Computed values

## Ca2Ni3GaAs4 (P-4m2)
r²SCAN results
mean imaginary dielectric constant ε₂ due to interband transitions at wavelengths of 800 to 2500 nm: 28

## Cu2Pd3Ti2 (C2/m, no. 12)
r²SCAN results
mean imaginary dielectric constant ε₂ due to interband transitions at wavelengths of 800 to 2500 nm: 36

## SnSc2O2 (I4/mmm, no. 139)
r²SCAN results
mean imaginary dielectric constant ε₂ due to interband transitions at wavelengths of 800 to 2500 nm: 1.0

## Pd5AuH4 (C2/m)
r²SCAN results
mean imaginary dielectric constant ε₂ due to interband transitions at wavelengths of 800 to 2500 nm: 31

## Ga2In3Sr3 (Cmcm, no. 63)
r²SCAN results
mean imaginary dielectric constant ε₂ due to interband transitions at wavelengths of 800 to 2500 nm: 23

## Zr4SnTe5 (C2/m)
r²SCAN+rVV10 results
mean imaginary dielectric constant ε₂ due to interband transitions at wavelengths of 800 to 2500 nm: 14

## Pd9InAl2 (P4/mmm)
r²SCAN results
mean imaginary dielectric constant ε₂ due to interband transitions at wavelengths of 800 to 2500 nm: 25

## Y4NiTeSe2 (P2/m)
r²SCAN+rVV10 results
mean imaginary dielectric constant ε₂ due to interband transitions at wavelengths of 800 to 2500 nm: 17

## Al5Mn3 (I4/mmm, no. 139)
r²SCAN results
mean imaginary dielectric constant ε₂ due to interband transitions at wavelengths of 800 to 2500 nm: 38

## Pt2Sr3Sb3 (Cmcm, no. 63)
r²SCAN+rVV10 results
mean imaginary dielectric constant ε₂ due to interband transitions at wavelengths of 800 to 2500 nm: 14

## CuRhNiSc (Pmmm, no. 47)
r²SCAN results
mean imaginary dielectric constant ε₂ due to interband transitions at wavelengths of 800 to 2500 nm: 21

## Cu3MgSr2As4 (P-4m2, no. 115)
r²SCAN results
mean imaginary dielectric constant ε₂ due to interband transitions at wavelengths of 800 to 2500 nm: 4.8

## Ag2Ba3Ge2 (C2/m, no. 12)
r²SCAN results
mean imaginary dielectric constant ε₂ due to interband transitions at wavelengths of 800 to 2500 nm: 15

## Mo7Nb (P4/mmm, no. 123)
r²SCAN results
mean imaginary dielectric constant ε₂ due to interband transitions at wavelengths of 800 to 2500 nm: 29

## Ti3C2 (C2/m, no. 12)
r²SCAN results
mean imaginary dielectric constant ε₂ due to interband transitions at wavelengths of 800 to 2500 nm: 23

## PtFe3 (I4/mmm, no. 139)
r²SCAN results
mean imaginary dielectric constant ε₂ due to interband transitions at wavelengths of 800 to 2500 nm: 34

## Pt4B (I4_1/amd, no. 141)
r²SCAN results
mean imaginary dielectric constant ε₂ due to interband transitions at wavelengths of 800 to 2500 nm: 42

## Au8Cu2Sc (C2/m, no. 12)
r²SCAN results
mean imaginary dielectric constant ε₂ due to interband transitions at wavelengths of 800 to 2500 nm: 46

## Pt4TaZr (C2/m, no. 12)
r²SCAN results
mean imaginary dielectric constant ε₂ due to interband transitions at wavelengths of 800 to 2500 nm: 13

## Ta3Te4Se2 (C2/m, no. 12)
r²SCAN+rVV10 results
mean imaginary dielectric constant ε₂ due to interband transitions at wavelengths of 800 to 2500 nm: 18

## β-Rh2As
r²SCAN results
mean imaginary dielectric constant ε₂ due to interband transitions at wavelengths of 800 to 2500 nm: 36

## Sc4C2BiP (P-6m2)
r²SCAN results
mean imaginary dielectric constant ε₂ due to interband transitions at wavelengths of 800 to 2500 nm: 13

## Al6Ga12V (R-3, no. 148)
r²SCAN results
mean imaginary dielectric constant ε₂ due to interband transitions at wavelengths of 800 to 2500 nm: 81

## Ca2Ir2AlSn3 (Cm)
r²SCAN results
mean imaginary dielectric constant ε₂ due to interband transitions at wavelengths of 800 to 2500 nm: 25

## Sn3Zr5Sb (P6_3/mcm, no. 193)
r²SCAN results
mean imaginary dielectric constant ε₂ due to interband transitions at wavelengths of 800 to 2500 nm: 32

## CrGa2Te4 (P-3m1, no. 164)
r²SCAN+rVV10 results
mean imaginary dielectric constant ε₂ due to interband transitions at wavelengths of 800 to 2500 nm: 4.2

## GaAuPd (P-62m, no. 189)
r²SCAN results
mean imaginary dielectric constant ε₂ due to interband transitions at wavelengths of 800 to 2500 nm: 23

## Ni3La2Sb4 (P-4m2, no. 115)
r²SCAN results
mean imaginary dielectric constant ε₂ due to interband transitions at wavelengths of 800 to 2500 nm: 26

## AlAgAu2 (Imm2, no. 44)
r²SCAN results
mean imaginary dielectric constant ε₂ due to interband transitions at wavelengths of 800 to 2500 nm: 47

## CuHf4C2 (Cmcm, no. 63)
r²SCAN results
mean imaginary dielectric constant ε₂ due to interband transitions at wavelengths of 800 to 2500 nm: 29

## Rh4ZrCa2As3 (P-4m2, no. 115)
r²SCAN results
mean imaginary dielectric constant ε₂ due to interband transitions at wavelengths of 800 to 2500 nm: 25

## Ru2LaC2 (Fddd, no. 70)
r²SCAN results
mean imaginary dielectric constant ε₂ due to interband transitions at wavelengths of 800 to 2500 nm: 16